[MS0] tetragonal In6Ir4Sr(001) surface (I-42m), 10.0 Å film: density of states within about 0.2 eV of the Fermi energy = 0.789 states/eV per atom
[DFT-LDA] Ti6CuTe2, (10-10) film, about 12 Å thick (on the ordered crystal's own axes), with Zr for the outermost Ti: density of states within about 0.2 eV of the Fermi energy = 1.261 states/eV per atom, spin polarization near the Fermi level = -0.07 %, largest on-site spin moment = 0.128 Bohr magnetons
[DFT (r2SCAN)] hexagonal Sn2ZnHf6(10-10) surface (P-62m), 6.6 Å film: density of states within about 0.2 eV of the Fermi energy = 1.295 states/eV per atom
[DFT (r2SCAN)] orthorhombic La5PAs4(100) surface (Immm), 6.5 Å film: density of states within about 0.2 eV of the Fermi energy = 0.480 states/eV per atom
[hybrid DFT (HSE06)] hexagonal AlCo3Zr2(10-10) surface (P63/mmc), 4.4 Å film: density of states within about 0.2 eV of the Fermi energy = 0.419 states/eV per atom, spin polarization near the Fermi level = 41.45 %, largest on-site spin moment = 2.010 Bohr magnetons
[DFT-LDA] 2H-vanadium(IV) selenide, atomically thin sheet, 2 layers: density of states within about 0.2 eV of the Fermi energy = 0.353 states/eV per atom, spin polarization near the Fermi level = -56.54 %, largest on-site spin moment = 0.979 Bohr magnetons
[DFT (r2SCAN)] Nb5Fe (Cmmm): density of states within about 0.2 eV of the Fermi energy = 0.885 states/eV per atom, spin polarization near the Fermi level = 5.01 %, largest on-site spin moment = 1.808 Bohr magnetons
[optPBE-vdW] cubic PtFeMnTi(110) surface (F-43m), 6.4 Å film (remark: doubtful): density of states within about 0.2 eV of the Fermi energy = 0.962 states/eV per atom, spin polarization near the Fermi level = -10.51 %, largest on-site spin moment = 3.602 Bohr magnetons
[hybrid DFT (HSE06)] hexagonal Ni6YGe6(10-11) surface (P6/mmm), 7.7 Å film: density of states within about 0.2 eV of the Fermi energy = 0.379 states/eV per atom
[hybrid DFT (HSE06)] tetragonal Sc4SiPS2(100) surface (I-4m2), 13.1 Å film: density of states within about 0.2 eV of the Fermi energy = 0.182 states/eV per atom
[DFT (r2SCAN)] SrAu3Si2 (C2/m), (100) surface, 7.3 Å film: density of states within about 0.2 eV of the Fermi energy = 0.347 states/eV per atom
[r²SCAN+rVV10] tetragonal Al2FeSc(110) surface (P4/mmm), 4.1 Å film: density of states within about 0.2 eV of the Fermi energy = 0.657 states/eV per atom, largest on-site spin moment = 2.574 Bohr magnetons
[hybrid DFT (HSE06)] Ni2B (Pnma), (001) surface, 9.3 Å film: density of states within about 0.2 eV of the Fermi energy = 0.363 states/eV per atom
[WC] cubic Nb (niobium metal) (Fd-3m), (111) surface, 15.4 Å film (remark: doubtful): density of states within about 0.2 eV of the Fermi energy = 0.954 states/eV per atom
[DFT (PBEsol)] tetragonal HfTiCN(110) surface (P4/mmm), 11.0 Å film: density of states within about 0.2 eV of the Fermi energy = 0.257 states/eV per atom
[DFT (PBEsol)] rhombohedral InCuAgAu2(11-20) surface (R3m), 4.5 Å film: density of states within about 0.2 eV of the Fermi energy = 0.351 states/eV per atom
[DFT (PBEsol)] Au3In5Sb (Imm2), (010) surface, 20.9 Å film: density of states within about 0.2 eV of the Fermi energy = 0.384 states/eV per atom
[r²SCAN+D3(BJ)] Ta2WGe3Si3 (C2): density of states within about 0.2 eV of the Fermi energy = 0.245 states/eV per atom
[DFT (PBEsol)] orthorhombic CuAgLa2 (Pmc21): density of states within about 0.2 eV of the Fermi energy = 0.793 states/eV per atom
[r²SCAN+SOC] cubic PdMoTi2(110) surface (Fm-3m), 4.4 Å film: density of states within about 0.2 eV of the Fermi energy = 0.731 states/eV per atom
[r²SCAN+SOC] hexagonal Ag6La2Ca(10-10) surface (P6/mmm), 7.1 Å film (remark: doubtful): density of states within about 0.2 eV of the Fermi energy = 0.786 states/eV per atom
[MGGAC] rhombohedral Ni2TiHf(11-20) surface (R-3m), 6.2 Å film: density of states within about 0.2 eV of the Fermi energy = 0.980 states/eV per atom
[DFT (r2SCAN)] trigonal Al2Ta3ZrC2(11-20) surface (P3m1), 7.8 Å film: density of states within about 0.2 eV of the Fermi energy = 0.494 states/eV per atom
[DFT-LDA] YGe (I41/amd), (001) surface, 16.0 Å film: density of states within about 0.2 eV of the Fermi energy = 0.707 states/eV per atom